Simulation summary

hexagonal wurtzite ZnO(0001) slab between the C-terminated (111) surfaces of two TaC electrodes shorted together, 8 cation layers thick, rock-salt TaC strained to match the film, abrupt interfaces, single domain; r²SCAN+rVV10 (remark: not checked against measurements); lower principal strain of the electrode to fit the film (positive if tensile) 2.5 %; higher principal strain of the electrode to fit the film (positive if tensile) 2.5 %
shorted Ir(110)/t-ZrO2(100) (P42/nmc)/Ir(110) capacitor, d = 8 cation planes, strain-clamped to the polar phase, pseudocubic (pc) setting, in-plane 4-fold axis along the polar phase's long axis, fcc Ir coherently strained to it, sharp single-domain model; r²SCAN+rVV10 (remark: not checked against measurements); lower principal strain of the electrode to fit the film (positive if tensile) -3.1 %; higher principal strain of the electrode to fit the film (positive if tensile) -1.4 %
RuO2(101)/PbZr0.5Ti0.5O3(001)/RuO2(101) capacitor (P4mm film, O-terminated electrodes) under short-circuit conditions, 11 cation planes thick, ending in (Zr,Ti)O2, ordered alloy, rutile RuO2 strained to fit the film, abrupt single-domain model; r²SCAN+rVV10 (remark: not checked against measurements); lower principal strain of the electrode to fit the film (positive if tensile) -5.5 %; higher principal strain of the electrode to fit the film (positive if tensile) 3.5 %
wurtzite Al0.75Y0.25N(0001) sandwiched between short-circuited B-terminated ZrB2(0001) electrodes, single-domain ordered alloy film of 8 cation planes, less abundant cation in zigzag chains, atomically sharp contacts to AlB2-type ZrB2 strained to the film; r²SCAN+rVV10 (remark: not checked against measurements); lower principal strain of the electrode to fit the film (positive if tensile) 1.6 %; higher principal strain of the electrode to fit the film (positive if tensile) 5.6 %